Calculated properties

[ωB97M-V//ωB97X-D3(BJ)] gaseous CF3CN, name: trifluoroacetonitrile: nitrogen 2p content of the orbital vacated by vertical electron removal = 49 %, carbon 2p content of the orbital vacated by vertical electron removal = 39 %, fluorine 2p content of the orbital vacated by vertical electron removal = 8 %, share of the vertical-ionization hole orbital not accounted for by the isolated atoms' occupied shells = 4 %, √⟨r²⟩ of the orbital emptied upon vertical ionization = 1.2 angstrom
[ωB97M-V//ωB97X-D3(BJ)] gaseous MgCl(NEt2), name: chloro(diethylamido)magnesium: nitrogen 2p content of the orbital vacated by vertical electron removal = 76 %, hydrogen 1s content of the orbital vacated by vertical electron removal = 18 %, √⟨r²⟩ of the orbital emptied upon vertical ionization = 1.5 angstrom
[ωB97M-V//ωB97X-D3(BJ)] gaseous TiCp(NMe2)3, name: (cyclopentadienyl)tris(dimethylamido)titanium: nitrogen 2p content of the orbital vacated by vertical electron removal = 68 %, hydrogen 1s content of the orbital vacated by vertical electron removal = 15 %, carbon 2p content of the orbital vacated by vertical electron removal = 10 %, titanium 3d content of the orbital vacated by vertical electron removal = 6 %, √⟨r²⟩ of the orbital emptied upon vertical ionization = 2.1 angstrom
[ωB97M-V//ωB97X-D3(BJ)] gaseous HfCl3(NiPr2), name: trichloro(diisopropylamido)hafnium: nitrogen 2p content of the orbital vacated by vertical electron removal = 63 %, carbon 2p content of the orbital vacated by vertical electron removal = 15 %, hafnium 5d content of the orbital vacated by vertical electron removal = 9 %, chlorine 3p content of the orbital vacated by vertical electron removal = 6 %, √⟨r²⟩ of the orbital emptied upon vertical ionization = 1.8 angstrom
[ωB97M-V//ωB97X-D3(BJ)] gaseous GeH3(NH2), name: aminogermane: nitrogen 2p content of the orbital vacated by vertical electron removal = 79 %, hydrogen 1s content of the orbital vacated by vertical electron removal = 15 %, √⟨r²⟩ of the orbital emptied upon vertical ionization = 1.5 angstrom
[ωB97M-V//ωB97X-D3(BJ)] gaseous MeCH=NH, name: ethanimine: nitrogen 2p content of the orbital vacated by vertical electron removal = 66 %, hydrogen 1s content of the orbital vacated by vertical electron removal = 14 %, nitrogen 2s content of the orbital vacated by vertical electron removal = 11 %, carbon 2p content of the orbital vacated by vertical electron removal = 6 %, √⟨r²⟩ of the orbital emptied upon vertical ionization = 1.3 angstrom
[ωB97M-V//ωB97X-D3(BJ)] gaseous InCl2(NC4H8), name: dichloro(pyrrolidino)indium: nitrogen 2p content of the orbital vacated by vertical electron removal = 70 %, hydrogen 1s content of the orbital vacated by vertical electron removal = 11 %, carbon 2p content of the orbital vacated by vertical electron removal = 7 %, indium 5p content of the orbital vacated by vertical electron removal = 4 %, √⟨r²⟩ of the orbital emptied upon vertical ionization = 1.6 angstrom
[ωB97M-V//ωB97X-D3(BJ)] gaseous GeN, name: germanium mononitride: nitrogen 2p content of the orbital vacated by vertical electron removal = 64 %, germanium 4p content of the orbital vacated by vertical electron removal = 32 %, √⟨r²⟩ of the orbital emptied upon vertical ionization = 1.4 angstrom
[ωB97M-V//ωB97X-D3(BJ)] gaseous SiF3(NEt2), name: (diethylamino)trifluorosilane: nitrogen 2p content of the orbital vacated by vertical electron removal = 68 %, carbon 2p content of the orbital vacated by vertical electron removal = 14 %, hydrogen 1s content of the orbital vacated by vertical electron removal = 8 %, √⟨r²⟩ of the orbital emptied upon vertical ionization = 1.6 angstrom
[ωB97M-V//ωB97X-D3(BJ)] gaseous RuF3(NH2), name: amidotrifluororuthenium (remark: a ground state's spin is unsure; spin-contaminated): nitrogen 2p content of the orbital vacated by vertical electron removal = 89 %, ruthenium 4d content of the orbital vacated by vertical electron removal = 9 %, √⟨r²⟩ of the orbital emptied upon vertical ionization = 1.2 angstrom
[ωB97M-V//ωB97X-D3(BJ)] gaseous In(NEtMe)2, name: bis(ethylmethylamido)indium (remark: spin-contaminated): nitrogen 2p content of the orbital vacated by vertical electron removal = 42 %, indium 5s content of the orbital vacated by vertical electron removal = 24 %, indium 5p content of the orbital vacated by vertical electron removal = 16 %, hydrogen 1s content of the orbital vacated by vertical electron removal = 10 %, share of the vertical-ionization hole orbital not accounted for by the isolated atoms' occupied shells = 4 %, √⟨r²⟩ of the orbital emptied upon vertical ionization = 2.2 angstrom
[ωB97M-V//ωB97X-D3(BJ)] gaseous pyrazine: nitrogen 2p content of the orbital vacated by vertical electron removal = 61 %, carbon 2p content of the orbital vacated by vertical electron removal = 18 %, nitrogen 2s content of the orbital vacated by vertical electron removal = 9 %, hydrogen 1s content of the orbital vacated by vertical electron removal = 8 %, √⟨r²⟩ of the orbital emptied upon vertical ionization = 1.9 angstrom
[ωB97M-V//ωB97X-D3(BJ)] gaseous SiF(NMe2)3, name: tris(dimethylamino)fluorosilane: nitrogen 2p content of the orbital vacated by vertical electron removal = 71 %, hydrogen 1s content of the orbital vacated by vertical electron removal = 18 %, carbon 2p content of the orbital vacated by vertical electron removal = 4 %, √⟨r²⟩ of the orbital emptied upon vertical ionization = 1.5 angstrom
[ωB97M-V//ωB97X-D3(BJ)] gaseous HMe-amd, name: N,N'-dimethylacetamidine: nitrogen 2p content of the orbital vacated by vertical electron removal = 81 %, hydrogen 1s content of the orbital vacated by vertical electron removal = 10 %, carbon 2p content of the orbital vacated by vertical electron removal = 7 %, √⟨r²⟩ of the orbital emptied upon vertical ionization = 1.7 angstrom
[ωB97M-V//ωB97X-D3(BJ)] gaseous Ta(NEt)F3, name: (ethylimido)trifluorotantalum: nitrogen 2p content of the orbital vacated by vertical electron removal = 55 %, tantalum 5d content of the orbital vacated by vertical electron removal = 18 %, hydrogen 1s content of the orbital vacated by vertical electron removal = 12 %, fluorine 2p content of the orbital vacated by vertical electron removal = 7 %, carbon 2p content of the orbital vacated by vertical electron removal = 6 %, √⟨r²⟩ of the orbital emptied upon vertical ionization = 1.6 angstrom
[ωB97M-V//ωB97X-D3(BJ)] gaseous Mg(NH2)2, name: diamidomagnesium: nitrogen 2p content of the orbital vacated by vertical electron removal = 98 %, √⟨r²⟩ of the orbital emptied upon vertical ionization = 2.2 angstrom